C_i at the threading screw dislocation (b = c) in AlN (aluminum nitride) in P63mc, hexagonal (Burgers vector [0001], line along [0001], lowest core structure found, one defect per 10.0 Å of line) was studied in r2SCAN (remark: not checked against measurements), where its charge transition level ε(+2/+1) at the dislocation core, relative to the bulk VBM equals 1.65 eV, its charge transition level ε(+1/0) at the dislocation core, relative to the bulk VBM equals 2.18 eV, its charge transition level ε(0/-2) at the dislocation core, relative to the bulk VBM equals 2.98 eV, its ε(+2/+1) − E_VBM in the bulk equals 1.46 eV, its ε(+1/0) − E_VBM in the bulk equals 2.20 eV and its ε(0/-1) − E_VBM in the bulk equals 3.11 eV.

Within r2SCAN+rVV10, the band of the Si-O stretch of O bonded to Mo and Si (one mode per cell) at the reacting site after the step O-MoOCl3* + H2O → O-MoOCl2(OH)* + HCl (earlier: MoOCl4 binds at O-H and loses Cl as HCl) on low-cristobalite SiO2(101) (single-silanol coverage: 4.9 nm⁻²) (1.6 nm² cell) (remark: the product may have lower forms) is found to have a bond length averaged over the stretching bonds of 1.627 Å, a Cartesian interatomic force constant along the bond of 20.8 eV/Å² and a share of the assigned vibration in the band of 38 %.

amorphous Si2N2O with 1.7 NH2, 3.4 OH and 3.4 NH per nm², after adsorbing 3.4 HCl per nm² (1.18 nm² cell) was studied in RPBE//r2SCAN+rVV10 (remark: a rebuilt layer, which a real surface needn't reach; one patch of a glass that a learned potential made; the starting surface has a lower form), where its vacuum-level shift ΔE_vac from the unmodified surface, with the slab-interior potential as reference equals 0.82 eV.

Ag diffusion via vacancies in Au (gold) in Fm-3m, cubic (on Au's site, paired with a vacancy of Au) was studied in PBEsol on r2SCAN geometries (remark: the same calculation in r2SCAN missed its lab check on differences between solutes), where its Q with thermal equilibrium vacancies equals 1.35 eV and its diffusion activation energy at constant vacancy concentration equals 0.69 eV.